amorphous SiO2 with 4.1 OH per nm², band of the O-H stretch of hydrogen-bonded OH bonded to Mo and Si (one mode per cell) at the reacting site before the step O-H* + O-MoCl4* → (O)2MoCl3* + HCl (earlier: MoCl5 binds at O-H and loses Cl as HCl), 1.5 nm² cell by rev-vdW-DF2 (remark: not checked against measurements; one small patch, and a learned potential made the glass) => infrared band strength per cell for out-of-plane polarisation 2.5 km/mol
diamond(111), with one H on each top C atom, band of the bend of CH bonded to three C (mixed with the motion of the slab's own bonds; 32 modes per cell), 0.9 nm² cell by rev-vdW-DF2 (remark: not checked against measurements) => infrared band strength per cell for out-of-plane polarisation 0.0 km/mol
Si(100)-(2×1), with one NH2 and one H on each dimer, and every NH2 on the same side of the row, band of the antisymmetric Hf-Cl stretch of Cl bonded to Hf (mixed with the motion of the slab's own bonds; one mode per cell) at the reacting site after the step N-H* + HfCl4 → N-HfCl3* + HCl, 1.2 nm² cell by GGA-PBEsol (remark: not checked against measurements; the product may have lower forms; less sure, as it couples to atoms that were held) => infrared band strength per cell for out-of-plane polarisation 1.6 km/mol
β-Si3N4(10-10) with 4.5 NH2 and 4.5 NH per nm², band of the Si-N stretch of NH2 bonded to Si (mixed with the motion of the slab's own bonds; 3 modes per cell), 1.3 nm² cell by GGA-PBEsol (remark: not checked against measurements; rough, from few k-points) => IIR per cell (in-plane, x + y) 41 km/mol
H-passivated Ge(100)-2×1 surface made up of H–Ge–Ge–H dimers, band of the antisymmetric deformation of CH3 bonded to C (mixed with the scissor of CH2 bonded to C and N; 5 modes per cell) at the reacting site after the step Ge-H* + Hf(NEtMe)4 → Ge-Hf(NEtMe)3* + HNEtMe, 1.3 nm² cell by GGA-PBEsol (remark: not checked against measurements; the product may have lower forms; rough, from few k-points) => IIR per cell (in-plane, x + y) 27 km/mol
H/Si0.5Ge0.5(100)-(2×1) with two H per dimer (one on each atom), band of the Ge-H stretch of GeH bonded to two Ge and Si (one mode per cell), 1.2 nm² cell by GGA-PBEsol (remark: not checked against measurements; one random arrangement of the alloy; rough, from few k-points) => IIR per cell (in-plane, x + y) 58 km/mol
hydroxylated monoclinic HfO2(-111), with 2.3 terminal OH and 2.3 bridging OH per nm², band of the O-H stretch of hydrogen-bonded OH bonded to two Hf (the highest in wavenumber of 3 such; one mode per cell) at the reacting site after the step (O)2HfCl2* + H2O → (O)2HfCl(OH)* + HCl (earlier: HfCl4 binds at O-H and loses Cl as HCl, then the grafted group loses Cl as HCl to another O-H), 1.3 nm² cell by r2SCAN+rVV10 (remark: not checked against measurements; the product may have lower forms) => infrared band strength per cell for out-of-plane polarisation 14 km/mol